Calculated properties

ATO-framework AlPO₄ at T = 345 K and P = 8 bar by PBE-D3(BJ) → lattice energy relative to the quartz form 8.06 kJ/mol per T